Computed values

hexagonal silicon carbide (space group P63mc), 4H, uniaxial compressive stress along [0001]; DFT-r2SCAN; stored elastic energy at 12% strain in compression: 293.9 meV atom⁻¹; stored elastic energy at 14% strain in compression: 400.9 meV atom⁻¹; stored elastic energy at 16% strain in compression: 521.1 meV atom⁻¹; stored elastic energy at 18% strain in compression: 650.6 meV atom⁻¹; stored elastic energy at 20% strain in compression: 785.5 meV atom⁻¹; stored elastic energy at 21% strain in compression: 854.0 meV atom⁻¹